First-principles data

Within PBEsol, the (100) surface plane of tetragonal LaCo2P2 (#129) (6.0 Å film) is found to have a magnetic moment of 0.00 μB per atom.

tetragonal Cs2GeBr4ClI (#107) was studied in r2SCAN, where its volume equals 36.5 Å³ per atom.

Within HSE06+D3, a sheet of ZrSe2Cl2 (C2/m) (2 layers) is found to have a mean distance to the nearest neighbour of 2.459 Å, a height between the outermost atoms of 10.79 Å and a mean spacing of the layers of 6.535 Å.

Within rev-vdW-DF2, yttrium replacing calcium in tetragonal Ca2Pt3InAl4 (#115) (12.5% Y) is found to have a density of states within about 0.4 eV of the Fermi level of 0.479 states/eV per atom.

Within TPSSh, rhombohedral RbNa2AsCl6 (#148) is found to have a computed band gap of 4.51 eV.

Within SCAN+rVV10, tetragonal BaNi2SnSb (#129) is found to have a density of states within about 0.4 eV of the Fermi level of 0.655 states/eV per atom.

Within PBEsol, iodine replacing bromine in orthorhombic RbKPdBr4 (#47) (1 in 16) is found to have a computed gap between filled and empty levels of 1.202 eV.

Within r2SCAN+D3(BJ), the (110) surface plane of monoclinic K2RuBr6 (#12) (11.7 Å film) is found to have a magnetic moment of 0.22 μB per atom.

Within HISS+SOC, the (100) surface plane of orthorhombic KGeNO (#29) (14.4 Å film) is found to have a computed band gap of 4.47 eV.

Within HSE12, hexagonal Mg3Y3AuCu2 (#189) is found to have a computed band gap of 0.00 eV.

Within PET-MAD-S 1.6 (machine-learned potential), neutral antisite nitrogen on the carbon sublattice (next to 6 Ti) in trigonal HfTi2C2N (#156) (54-atom cell, from the pure elements) is found to have a formation energy of -1.86 eV.

Within HSE06, the (11-20) surface plane of hexagonal Ca2Cu2AsSb (#187) (4.3 Å film) is found to have an ionization energy of 4.36 eV.

Within rMS-RPBEl, indium replacing gold in AuCu I (1 in 16) (remark: doubtful: it includes the strain energy of another functional's geometry) is found to have a substitution energy of 0.10 eV.

InGaB2As4 (Cm) was studied in PBEsol, where its lattice constant a equals 12.31 Å, its lattice constant b equals 3.700 Å, its lattice constant c equals 6.674 Å, its density equals 5.594 g/cm³, its mean distance to the nearest neighbour equals 2.197 Å and its mean distance from As to its nearest neighbour equals 2.112 Å.

Within MACE-MPA-0 (machine-learned potential), a neutral Mg vacancy in MgZn2S3 (I-4m2) (30-atom cell, from the pure elements) is found to have a formation energy of 4.96 eV.

rhombohedral Hf2ZrVN4 (#160) was studied in PET-MAD-S 1.6 (machine-learned potential), where its lowest optical phonon at the zone centre (negative if imaginary) equals 91.64 cm⁻¹.

The (100) surface of Sr2Cu2ZnO2S2 (I4/mmm) (7.9 Å film) was studied in HSE06, where its electron affinity equals 2.85 eV.

A neutral vacancy on the iridium sublattice (4-fold site) in tetragonal Y2Ir3CoGa4 (#115) (30-atom cell, from the pure elements) was studied in PET-OMAD-S (machine-learned potential), where its formation energy equals 0.93 eV.

Within PBEsol, Ruddlesden-Popper Sr3Fe2O6 (remark: not the ground state) is found to have a volume of 13.2 Å³ per atom.

Lu substituting for Sc (site 1 of 3) in Sc5RuAu4 (P4/mmm) (20% Lu) was studied in HSE12, where its density of states within about 0.4 eV of the Fermi level equals 0.406 states/eV per atom.

Within r2SCAN, neutral interstitial lanthanum in rhombohedral Ba2La2ZnW2O12 (#148) (38-atom cell) is found to have a largest shift of a host atom of 0.633 Å.

Within WC, orthorhombic Ti3Ga (#59) is found to have a computed band gap of 0.00 eV.

Within r2SCAN, a neutral vacancy on the palladium sublattice (12-fold site) in tetragonal YPd5Sn (#123) (28-atom cell) is found to have a mean outward shift of the defect site's first shell of neighbours of -0.015 Å and a largest shift of a host atom of 0.063 Å.

Within HSE06, tungsten replacing titanium in trigonal Sr3Ti2AlO9 (#164) (1 in 6) is found to have a density of states within about 0.4 eV of the Fermi level of 0.218 states/eV per atom.

The (010) surface plane of monoclinic HgSbTeI (#8) (4.2 Å film) was studied in revTPSS (remark: doubtful: it includes the strain energy of another functional's geometry), where its surface energy equals 0.15 J/m².

tetragonal La2MnIr3Si4 (#115) was studied in HSE06, where its density of states within about 0.4 eV of the Fermi level equals 0.459 states/eV per atom, its spin polarisation near the Fermi level equals 2.35 % and its largest spin moment on one atom equals 4.015 μB.

Within HSE06, neutral antisite gold on the zinc sublattice (site 4 of 7) in orthorhombic Au3Zn13 (#38) (32-atom cell, Au-rich) (remark: doubtful: it includes the strain energy of another functional's geometry) is found to have a formation energy of -0.65 eV.

Within r2SCAN, tetragonal AuAg4 (#87) is found to have a density of states within about 0.2 eV of the Fermi level of 0.250 states/eV per atom.

tetragonal PrRh2Si2 (#139) was studied in PBEsol+U, where its magnetic moment equals 0.42 μB per atom.

Within PBEsol, tetragonal Al8Si (#139) (remark: without LO-TO splitting) is found to have a highest zone-center phonon of 300 cm⁻¹.

An atomically thin sheet of triclinic BaBi2F12 (#2) (1 layer) was studied in HISS, where its electron affinity equals 7.07 eV.

IrIn2 (I4/mcm) was studied in PBEsol, where its density of states within about 0.2 eV of the Fermi level equals 0.484 states/eV per atom.